DFT results

Formula	Space group	Theory	Remark	Result
Ca2Ag3Au2	C2/m	DFT-r2SCAN	metallic, and in good metals electrons carry most of the heat	Pugh's ratio B/G 3.20; longitudinal sound velocity v<sub>L</sub> 3.29 km/s; shear sound velocity 1.55 km/s; average elastic wave velocity v<sub>m</sub> 1.74 km/s; Debye temperature θ<sub>D</sub> 186 K; minimum lattice thermal conductivity κ<sub>min</sub> 0.46 W/m·K
Pd<sub>4</sub>CaSi<sub>12</sub>	Im-3, No. 204	DFT-r2SCAN	-	main component V<sub>zz</sub> of the EFG tensor at Ca 0.00 ×10²¹ V/m²; main component V<sub>zz</sub> of the EFG tensor at Pd 1.86 ×10²¹ V/m²; Pd-site field-gradient asymmetry parameter 0.00; size of the Pd NMR quadrupolar coupling C<sub>Q</sub> 29.7 MHz; highest-frequency Pd NQR line 8.90 MHz; main component V<sub>zz</sub> of the EFG tensor at Si -1.85 ×10²¹ V/m²